r2SCAN ΔSCF on r2SCAN+rVV10 geometries gives a surface Ru atom (bonded to 9 Ru, and to N of the adsorbate; 1.1 Å below the adsorbate-free surface's top heavy atom) beside intact adsorbed HNEtMe on Ru(0001) surface with a 1/4 ML p(2×2) oxygen adlayer in hcp hollow sites (surface coverage 0.99 nm⁻²) (remark: its lab check passed, but had no case like this) a Ru 3d5/2 binding energy (referenced to the Fermi level, calibrated to one measured line) of 279.67 eV, a Ru 3d5/2 core-level shift with respect to the substrate line of -0.33 eV, an initial-state term of ΔE_B(Ru 3d5/2) relative to the substrate line of -0.31 eV and a screening component of the substrate-referenced ruthenium 3d5/2 binding-energy shift of -0.02 eV.